Crystal & Symmetry & Case & Method & Result \\
\hline
CsSrCl3 & Cmcm & - & PBEsol & maximum distance from Cl to its first-shell neighbors 2.891 angstrom \\
HfCl4 & P2/c & +0.75% biaxial strain in the (001) plane & PBE+D3(BJ) & maximum distance from Cl to its first-shell neighbors 2.649 angstrom; strain along the (001) plane normal -0.372 % \\
monoclinic Ag1 Cl6 Li5 & C2/m, #12 & (010) biaxial strain, ε = -1% & LDA & maximum distance from Cl to its first-shell neighbors 2.646 angstrom; strain along the (010) plane normal 0.850 % \\
HfZrCl8 & P-1 & -1.2% biaxial strain in the (100) plane & PBE+D3(BJ) & maximum distance from Cl to its first-shell neighbors 2.675 angstrom; strain along the (100) plane normal 1.381 % \\